Calculated properties

Crystal	Symmetry	Case	Theory	Remark	Ionization energy [eV]
beta-CsBiS2(001) surface	-	3.6 Å film	PBEsol+D3(BJ)	-	4.10
RbKCaH4(100) surface	I4mm	4.4 Å film	HSE12s	-	4.79
CsClF2(010) surface	C2/m	12.1 Å film	TASK	-	6.39
Ga6P2As3Sb(010) surface	Cm	17.9 Å film	DFT (PBEsol)	-	4.77
SrCaSi4(11-20) surface	P-3m1	3.9 Å film	HSEsol	doubtful: this k-mesh is coarse for a metal	4.01
YTlGeBr6	P312	(11-20) surface, 7.2 Å film	r2SCAN meta-GGA	-	7.01
Sn5GeS6	-	sheet	r2SCAN meta-GGA	doubtful	4.97
Cs2Hg3Ge2S8(110) surface	P-1	8.0 Å film	r2SCAN meta-GGA	-	5.82
Ca2MgO3	P-3m1	(11-20) surface, 9.7 Å film	DFT (PBEsol)	-	3.92
In3Al2P4As(100) surface	C2	18.2 Å film	r2SCAN+D3(BJ)	-	4.74
Mg2Zn2S3Te(010) surface	Cm	4.0 Å film	HSE12	-	7.04
MgLa2HfO6(11-20) surface	R-3	8.6 Å film	DFT (PBEsol)	-	5.80
Rb2PuCl6(10-10) surface	P-3m1	18.8 Å film	DFT (PBEsol)	-	5.16
InVO4-V(001) surface	-	4.9 Å film	PBEsol+U	-	7.99
Ga3AlN2As2(010) surface	Cm	5.3 Å film	HISS+SOC	doubtful: this k-mesh is coarse for a metal	5.70
CoI3	C2/m	sheet, 2 layers	revTPSS	-	5.49
CdI2-type VBr2	P-3m1	nanosheet, 4 layers	DFT-LDA	not the ground state	4.60
Al2O3	P21/c	(010) surface, 6.0 Å film	HSE12s	-	9.00
Ca3SeC3(11-20) surface	P-6m2	8.1 Å film	TASK	-	2.88
ZrSHBr	R3m	nanosheet, 1 layer	r2SCAN+D3(BJ)-ATM	doubtful	7.01
2H-CdI2	-	nanosheet, 4 layers	r2SCAN meta-GGA	-	6.60
Cd2SnGeP4	I-4	(100) surface, 14.5 Å film	r2SCAN meta-GGA	-	5.11
YSc4N5(100) surface	C2/m	13.9 Å film	r2SCAN meta-GGA	-	3.89
RbLiTeCl6(11-20) surface	P312	9.9 Å film	mBEEF	-	6.93
K2HgCl4(010) surface	C2/m	10.4 Å film	r2SCAN+D4	-	7.34
Cs2NaScH6	Fm-3m	(110) surface, 12.5 Å film	HSE06 hybrid DFT	-	5.59
In3Al2N4As(11-20) surface	R3m	7.0 Å film	HSE06 hybrid DFT	-	5.24
Ba2CN2Br2(010) surface	C2/m	6.9 Å film	HSEsol	-	5.26
ScHfTaO6	P42nm	(100) surface, 7.2 Å film	HSE06 hybrid DFT	-	8.72
MgZnO2(100) surface	P4/nmm	9.0 Å film	r2SCAN+rVV10	-	4.83
Hf3TiS4Se4	-	nanosheet	DFT-LDA	-	5.92
InAl4As3Sb2(010) surface	Imm2	4.2 Å film	HSE12s	-	5.49